Computed values

gaseous RhI(CO)3, name: tricarbonyliodorhodium by B2GP-PLYP-D3(BJ)//ωB97X-D3(BJ) (remark: not checked against measurements; this method's vertical and adiabatic electronic energies are in an impossible order, so at least one is poor) → vertical ionization energy 8.67 eV, adiabatic ionization energy 8.91 eV
gaseous GeCl4(NH3), name: amminetetrachlorogermanium by CCSD(T)//ωB97X-D3(BJ) (remark: not checked against measurements) → vertical ionization energy 10.88 eV, vertical electron affinity 0.60 eV, adiabatic electron affinity (the anion is in loosely held pieces) 1.87 eV, anion vertical detachment energy (the anion is in loosely held pieces) 3.59 eV
gaseous Zr(MeCp)Me, name: methyl(methylcyclopentadienyl)zirconium by CCSD(T)//ωB97X-D3(BJ) (remark: not checked against measurements) → vertical ionization energy 5.93 eV, adiabatic ionization energy 5.71 eV, vertical electron affinity 0.37 eV
gaseous Hf(NHtBu)(OMe)3, name: (tert-butylamido)trimethoxohafnium by r²SCAN-D4//ωB97X-D3(BJ) (remark: not checked against measurements) → vertical ionization energy 7.61 eV, adiabatic ionization energy 7.23 eV
gaseous La(vinyl)3, name: trivinyllanthanum by PBE0-D3(BJ)//ωB97X-D3(BJ) (remark: not checked against measurements) → vertical ionization energy 8.00 eV, adiabatic ionization energy (the cation is rearranged) 4.33 eV, vertical electron affinity 0.37 eV, adiabatic electron affinity 0.48 eV, anion vertical detachment energy 0.61 eV
gaseous Zr(NCO)(NMe2)3, name: tris(dimethylamido)(isocyanato)zirconium by PBE0-D3(BJ)//ωB97X-D3(BJ) (remark: not checked against measurements) → vertical ionization energy 7.83 eV, adiabatic ionization energy 7.11 eV, adiabatic electron affinity 0.05 eV, anion vertical detachment energy 0.81 eV
gaseous S(NHMe)(NEtMe), name: (ethylmethylamido)(methylamido)sulfur by r²SCAN-D4//ωB97X-D3(BJ) (remark: not checked against measurements) → vertical ionization energy 7.95 eV, adiabatic ionization energy 6.97 eV
gaseous As(NHMe)3, name: tris(methylamino)arsine by B2GP-PLYP-D3(BJ)//ωB97X-D3(BJ) (remark: not checked against measurements) → vertical ionization energy 8.18 eV, adiabatic ionization energy 7.52 eV
gaseous Ni(C2H4)(CO)2, name: dicarbonyl(ethylene)nickel by CCSD(T)//ωB97X-D3(BJ) (remark: not checked against measurements; a large triples correction) → vertical ionization energy 8.40 eV, adiabatic ionization energy 8.01 eV
gaseous WF5(OH), name: pentafluoro(hydroxo)tungsten by CCSD(T)//ωB97X-D3(BJ) (remark: not checked against measurements) → vertical ionization energy 13.88 eV, adiabatic ionization energy 11.99 eV, vertical electron affinity 2.11 eV, adiabatic electron affinity 2.81 eV, anion vertical detachment energy 3.43 eV
gaseous ReBr5, name: rhenium pentabromide by ωB97M-V//ωB97X-D3(BJ) (remark: not checked against measurements; unsure, as CCSD(T) disagrees) → vertical ionization energy 9.22 eV
gaseous CoCp(NCMe), name: (acetonitrile)(cyclopentadienyl)cobalt by ωB97M-V//ωB97X-D3(BJ) (remark: not checked against measurements; a ground state's spin is unsure) → vertical ionization energy 6.97 eV, adiabatic ionization energy (the cation is rearranged) 5.72 eV